{"compound": "InB2P3", "space_group": "I-4m2", "method": "PBEsol", "remark": "doubtful", "electronic DOS in a window of about ±0.2 eV centered on the Fermi energy [states/eV per atom]": 0.058}
{"compound": "molybdenum boride MoB", "space_group": "Cmcm", "system": "on the lattice of NbB", "method": "PBE", "electronic DOS in a window of about ±0.2 eV centered on the Fermi energy [states/eV per atom]": 0.533, "Fermi velocity averaged over the Fermi surface [10⁵ m/s]": 5.022}
{"compound": "Ge2SiC", "space_group": "P-4m2", "system": "-3% uniaxial strain along [001], other dimensions held", "method": "PBEsol", "electronic DOS in a window of about ±0.2 eV centered on the Fermi energy [states/eV per atom]": 0.060, "strain energy [meV/atom]": 9.631, "longitudinal stress in uniaxial tension (+) or compression (−) [GPa]": -6.395}
{"compound": "beta-Sn", "method": "LDA+SOC", "electronic DOS in a window of about ±0.2 eV centered on the Fermi energy [states/eV per atom]": 0.467, "Fermi velocity averaged over the Fermi surface [10⁵ m/s]": 12.43}
{"compound": "β-SrSi2", "space_group": "I41/amd", "method": "PBEsol", "electronic DOS in a window of about ±0.2 eV centered on the Fermi energy [states/eV per atom]": 0.273, "G_Hill [GPa]": 41.29, "Young's modulus E in the Hill approximation [GPa]": 100.5, "C11 [GPa]": 87.22, "C12 [GPa]": 41.63, "C13 [GPa]": 30.11}
{"compound": "C15 YIr2", "method": "optB86b-vdW", "electronic DOS in a window of about ±0.2 eV centered on the Fermi energy [states/eV per atom]": 0.608}
{"compound": "TiAl3-type NbGa3", "system": "+1.5% biaxial strain in the (001) plane, other dimensions held", "method": "PBE", "electronic DOS in a window of about ±0.2 eV centered on the Fermi energy [states/eV per atom]": 0.173, "Fermi velocity averaged over the Fermi surface [10⁵ m/s]": 3.240, "strain energy [meV/atom]": 7.243, "average in-plane stress (σ_xx + σ_yy)/2 (tensile > 0) [GPa]": 4.495}
{"compound": "Cd2SnSSe2", "space_group": "I4mm", "system": "on the lattice of Pb2SnSSe2", "method": "PBEsol", "electronic DOS in a window of about ±0.2 eV centered on the Fermi energy [states/eV per atom]": 0.183}
{"compound": "L12 MgAg3", "system": "-2.4% biaxial strain in the (001) plane, other dimensions held", "method": "WC", "electronic DOS in a window of about ±0.2 eV centered on the Fermi energy [states/eV per atom]": 0.265, "Fermi velocity averaged over the Fermi surface [10⁵ m/s]": 12.74, "average in-plane stress (σ_xx + σ_yy)/2 (tensile > 0) [GPa]": -5.377}
{"compound": "WMoCGe", "space_group": "P3m1", "method": "PBE", "electronic DOS in a window of about ±0.2 eV centered on the Fermi energy [states/eV per atom]": 0.413, "Fermi velocity averaged over the Fermi surface [10⁵ m/s]": 4.291}
{"compound": "hafnium tantalum carbide HfTaC", "space_group": "P3m1", "system": "on the lattice of HfMoC", "method": "LDA", "electronic DOS in a window of about ±0.2 eV centered on the Fermi energy [states/eV per atom]": 0.823, "Fermi velocity averaged over the Fermi surface [10⁵ m/s]": 3.347}
{"compound": "δ-TiH2", "space_group": "Fm-3m", "method": "TPSS", "electronic DOS in a window of about ±0.2 eV centered on the Fermi energy [states/eV per atom]": 0.565, "Fermi velocity averaged over the Fermi surface [10⁵ m/s]": 1.959}
{"compound": "PtGeO2", "space_group": "R-3m", "method": "r2SCAN", "electronic DOS in a window of about ±0.2 eV centered on the Fermi energy [states/eV per atom]": 0.455, "Fermi velocity averaged over the Fermi surface [10⁵ m/s]": 3.976}
{"compound": "niobium molybdenum nitride NbMoN2", "space_group": "Pmm2", "method": "r2SCAN", "electronic DOS in a window of about ±0.2 eV centered on the Fermi energy [states/eV per atom]": 0.386, "Fermi velocity averaged over the Fermi surface [10⁵ m/s]": 4.670}
{"compound": "AlB2-type TiB2", "space_group": "P6/mmm", "system": "-1.2% uniaxial strain along [1-100]", "method": "revPBE", "electronic DOS in a window of about ±0.2 eV centered on the Fermi energy [states/eV per atom]": 0.125}
{"compound": "L11 NiCu", "method": "LDA", "remark": "doubtful", "electronic DOS in a window of about ±0.2 eV centered on the Fermi energy [states/eV per atom]": 0.805}